DFT results

## RuPd2NiGe2 (P42/nmc), (100) surface, 7.3 Å film
DFT-r2SCAN results
computed band gap Eg: 0.00 eV